Computed values

DFT (PBEsol) gives the band of the C-H stretch of CH bonded to two C and Ru (4 modes per cell) at the reacting site before the step O-Ru(EtCp)* + N2H4 → O-Ru(NHNH2)* + EtCpH (earlier: Ru(EtCp)(dmpd) binds at O-H and loses dmpd as Hdmpd; dmpd = 2,4-dimethylpentadienyl) on SiO2(101) (α-cristobalite, 4.9 single silanols/nm²) (1.6 nm² cell) (remark: such values missed their lab check in r2SCAN+rVV10; another conformer than in r2SCAN+rVV10) an ω_harm (intensity-weighted mean) of 3131 cm-1.

r2SCAN+rVV10 gives an Al atom (bonded to 3 C, and to O of the surface) of intact adsorbed AlMe3 on AlN(10-10), with one OH on each top Al and one H on each top N (coverage 1.08 per nm²) (remark: the surface is metastable, as it has a lower form) a shortest Al-C bond distance of 1.97 Å, a maximum Al–C bond length of 2.01 Å, an Al–O bond length to the surface of 1.91 Å and a perpendicular height above the outermost heavy atom of the adsorbate-free substrate of 1.8 Å.

HSE06 ΔSCF on r2SCAN geometries gives the complex formed by Al incorporated on the Hf sublattice and Ba incorporated on the Hf sublattice in monoclinic hafnium oxide (charge -3, atom: O with 1 Al at 1.78 Å, 1 Hf at 2.01 Å and 1 Ba at 2.43 Å, 1.8 Å from the defect) (remark: such values missed their lab check) an O 1s XPS chemical shift vs. the equivalent site in the defect-free crystal of -1.59 eV and an O 1s core-level binding energy shift relative to the average over O sites in the perfect crystal of -1.85 eV.

RPBE gives nickel at a Σ3 (112)[1-10] symmetrical tilt grain boundary in face-centered cubic rhodium (1.41 solute atoms per nm²) (remark: the same calculation in r2SCAN missed its lab check) a min. E_seg, E(most stable segregation site) − E(most stable site in bulk Rh) of -0.14 eV.

HSE06 on r2SCAN geometries gives an O atom (of a hydroxyl; neighbours In at 2.16 Å (which has 6 O), In at 2.28 Å (5 O), In at 2.40 Å (6 O); H at 1.028 Å; 1.03 Å from the defect) at interstitial H (charge -1; as a hydroxyl; nearest metals In at 2.3 Å, In at 2.7 Å, In at 2.7 Å, In at 2.8 Å and In at 3.1 Å) in amorphous In2O3 (remark: such values missed their lab check; a learned potential made the glass; it may ionize in a larger cell; metals trap two of the electrons, and in HSE06 such forms are almost never as stable as charge +1; includes a lasting rearrangement of the glass; the sign means little, as η is near 1) a ¹⁷O quadrupolar coupling constant C_Q of 2.75 MHz and a quadrupolar asymmetry of 0.80.

PBEsol on HSE06 geometries predicts that the complex formed by Ca incorporated on the Ga sublattice and a missing Ga atom in beta-gallium oxide (charge -1, spin 1/2, on the Ga site with 4 O at a mean 1.84 Å and the Ga site with 6 O at a mean 2.00 Å, about C1 symmetry, nucleus: O with 1 O at 1.30 Å, 1 Ga at 2.18 Å and 1 Ca at 2.37 Å, with the most spin) has an isotropic hyperfine parameter a for ¹⁷O of -21.2 MHz, a ¹⁷O anisotropic HFCC A_aniso (A∥ = A_iso + 2A_aniso) of -75.3 MHz and a Voronoi spin population of the atom of 0.450 electrons.

DD-RSH-CAM predicts that interstitial C in rhombohedral lanthanum aluminate (space group R-3c, rhombohedral) (remark: a lower state may be missing; a further charge may be stable; this method missed its lab check) has a maximum stable charge state, q_max of 4 e and a lowest stable defect charge state of -2 e.

rev-vdW-DF2//r2SCAN+rVV10 predicts that the reaction Cu* + Cl* + iPrOH(g) → Cu(OiPr)* + HCl(g) at a top Cu atom (originally bonded to 4 Cl) on CuCl2(001) (1.67 nm² cell) (remark: not checked against measurements; a lower magnetic state may exist; its electronic state is in doubt) has a ΔE_rxn for the ligand-uptake step of 0.59 eV.